Computed values

[DFT (PBE)] Au2InSn (space group Pmn21) (remark: doubtful: it includes the strain energy of another functional's geometry): formation energy per atom = -0.1 eV per atom
[DFT-LDA] Sr3CrN3 (space group P63/m), (0001)-oriented surface, 13.0-Å-thick slab (remark: doubtful: a reported test of magnetic order or of stability may not show what is said of it): WF = 2.8 eV
[Stillinger-Weber (force field)] Cd3ZnS2Se2 (space group Cmm2): V/N = 25 Å³ per atom
[DFT-LDA] ordered Ni3Ge0.5Si0.5 (space group P4/mmm), neutral nickel-on-germanium antisite defect (NiGe), 32 atoms per supercell: cell spin magnetic moment = 1.654 μB, highest spin magnetic moment among all atomic sites = 0.340 μB
[DFT (PBE)] zinc-blende GaN (space group F-43m), silicon on the nitrogen site (SiN), 1 out of 16: energy of substitution = 4.9 eV
[PBEsol+D3] β-cristobalite SiO2 (space group I-42d), Al substituting for Si, under +1% of biaxial strain in the (001) plane, 1 in 8: energy of substitution = 2.5 eV
[revPBE+D3(BJ)] BiSbTeSe2, sheet: computed energy band gap = 0.6 eV
[DFT (PBE)] Mn3Ir (space group P63/mmc), (0001) surface, 6.1 Å film (remark: doubtful): WF = 5.0 eV
[DFT (PBE)] ordered PtPdGe0.5Sn0.5 (space group Pmmm): DOS within ~0.4 eV of EF = 0.313 states/eV per atom
[DFT (PBEsol)] SnSi11 (space group P1): V/N = 21 Å³ per atom
[PBE+D3(BJ)] YTaSe5S (space group Pm): DOS within ~0.4 eV of EF = 0.268 states/eV per atom, ΔE_mix vs. Pm YTaS6 and Pm YTaSe6 = 15.06 meV per atom
[HSE06@PBE] Zn3SeTe2 (space group P3m1), (11-20)-oriented surface, 6.4-Å-thick slab: computed lowest direct bandgap = 2.641 eV
[DFT (PBE)] ordered Hf0.5Ti0.5N (space group P4/nmm), (1 0 0)-oriented surface, 7.8-Å-thick slab: computed energy band gap = 0.0 eV
[DFT (PBEsol)] ordered In0.75Al0.25P (space group Amm2): a = 4.083 Å, b lattice parameter = 8.166 Å, c-axis lattice parameter = 11.54 Å, calculated density = 4.274 g/cm3, avg. NN distance rNN = 2.455 Å, In–neighbour distance averaged over the 4 closest atoms = 2.531 Å
[DFT (PBE)] TaNb2P3 (space group P-6m2), (11-20)-oriented surface, 6.7-Å-thick slab: DOS within ~0.2 eV of EF = 0.644 states/eV per atom
[DFT (PBE)] InGa2AsSb2 (space group I-4m2), cadmium on the indium site (CdIn), 1 out of 5 (remark: doubtful: it includes the strain energy of another functional's geometry): energy of substitution = 0.4 eV
[r2SCAN+SOC] Mg3Sn (space group P63/mmc), (0001)-oriented surface, 5.2-Å-thick slab (remark: doubtful: it includes the strain energy of another functional's geometry): E_surf = 0.6 J/m^2
[optB88-vdW] Cd3SSe2 (space group P-3m1), (10-10)-oriented surface, 6.8-Å-thick slab: valence band maximum below the vacuum level = 4.4 eV
[DFT (PBE)] Al2GaAs3 (space group I-4m2), (100) surface, 10.0 Å film: computed energy band gap = 0.8 eV
[rSCAN] LiRhB2 (space group P-6m2), carbon on the boron site (CB), 1 out of 12 (remark: doubtful: it includes the strain energy of another functional's geometry): energy of substitution = 0.8 eV
[DFT-LDA] 4H-SiC, (10-10)-oriented surface, H-capped slab of thickness 10.7 Å: valence band maximum below the vacuum level = 5.1 eV
[DFT (PBE)] α-cristobalite GeO2 (space group P41212) (remark: doubtful): avg. NN distance rNN = 1.765 Å, Ge–neighbour distance averaged over the 4 closest atoms = 1.767 Å
[r2SCAN+rVV10] ordered InSe0.75S0.25 (space group Cm), nanosheet, 2-layer (remark: doubtful): valence band maximum below the vacuum level = 6.0 eV
[r2SCAN0] SnSi2C3 (space group P3m1), neutral silicon-on-tin antisite defect (SiSn), 54 atoms per supercell: computed largest spacing between adjacent energy levels near the Fermi level = 2.526 eV, computed E_LUMO − E_HOMO = 2.526 eV
[DFT (PBE)] MgGeP2 (space group I-42d), (1 1 0)-oriented surface, 4.1-Å-thick slab: CBM depth below vacuum = 4.3 eV
[r2SCAN meta-GGA] galena (PbS) (space group Fm-3m), (001) surface, 6.0 Å film: E_surf = 0.1 J/m^2
[MACE-MPA-0+D3(BJ) (machine-learned potential)] La4Pt4Bi3Sb (space group P-43m): Voigt–Reuss–Hill shear modulus = 33.66 GPa, Young's modulus E in the Hill approximation = 90.24 GPa, frequency of the highest optical mode at Γ in the computed cell = 145.7 cm^-1, ΔE_mix vs. F-43m LaPtBi and F-43m LaPtSb = -1.028 meV per atom, Poisson's ratio (Voigt–Reuss–Hill average) = 0.341, longitudinal wave velocity of the polycrystalline aggregate = 3.580 km s⁻¹
[DFT (PBEsol)] Mn2CdSi (space group P4/mmm), (110) surface, 5.8 Å film: magnetic moment per atom = 1.3 μB/atom
[SCAN] NaAgH2F4 (space group C2/m), (0 1 0)-oriented surface, 8.8-Å-thick slab (remark: doubtful: it includes the strain energy of another functional's geometry): E_surf = 0.3 J/m^2
[RPBE] Mo5Ge3 (space group I4/mcm), arsenic on the germanium site (AsGe) (next to 2 Ge and 8 Mo), dopant: As, 8.33%: DOS within ~0.4 eV of EF = 0.704 states/eV per atom
[DFT (PBE)] HfSiTe4 (space group Cmc21), (1 1 0)-oriented surface, 7.6-Å-thick slab: CBM depth below vacuum = 4.3 eV
[DFT (PBE)] ordered W0.5Mo0.5Si2 (space group C2/m): V/N = 14 Å³ per atom